## H₃O⁺-promoted acid hydrolysis of the Si-Br bond of the halogen-etched Si model cluster Si(SiH₃)₃-Br in water, 4 extra explicit H2O, [etchant] = 1 M, associative pathway
ωB97M-V/SMD//B3LYP-D4 results
remark: this method missed its lab check; rough, as its top isn't a saddle; probably too high, as the hydronium must stay beside the bond
gas-phase ΔEel part of the activation Gibbs energy at 25 °C: 105.8 kJ/mol
continuum solvation component of the Gibbs free energy barrier at 25 °C: -123.6 kJ/mol
zero-point energy contribution to the Gibbs free energy of activation at 25 °C: 9.7 kJ/mol
thermal contribution to the activation enthalpy (excluding zero-point energy) at 25 °C: -1.6 kJ/mol
−TΔS‡ at 25 °C: 57.6 kJ/mol

## amorphous In-Ga-Zn oxide (In:Ga:Zn = 3:2:1), In atom (with a share of the trapped electrons; neighbours O at 2.22, 2.23, 2.27, 2.43 and 2.58 Å; nearest metal Ga at 2.88 Å; 1.66 Å from the defect) at an O vacancy (charge 0; the missing O was bonded to 1 In and 2 Ga; nearest metals In at 1.7 Å, Ga at 1.8 Å, Ga at 2.6 Å, Ga at 3.1 Å and In at 3.8 Å)
r2SCAN meta-GGA results
remark: a learned potential made the glass
Δns in the atomic sphere relative to the same atom without the defect: 0.11

## AlN(101̄0) with NH₂ and H coadsorbed one per site on all first-layer Al and N atoms respectively, band of the Al-N stretch of NH2 bonded to Al (one mode per cell), in-plane cell area of 0.9 nm²
r2SCAN+rVV10 results
⟨d⟩ of the stretching bonds: 1.829 angstrom
bond-parallel Cartesian force constant k∥ between the two bonded atoms: 15.5 eV/Å²
fraction of the band's vibrational character from the assigned motion: 76 %

## reaction MoH2(EtCp)2* + O* → MoH2(cyclo[C(CH2CH2)CHCHCHCH])(EtCp)* + OH* on Mo(110) precovered with 9.1 O per nm², in-plane cell area 1.75 nm²
RPBE//rev-vdW-DF2 results
remark: an adsorbate's ring lies on the surface, and has nearly left its metal
barrier height from the separately adsorbed reactants: 3.02 eV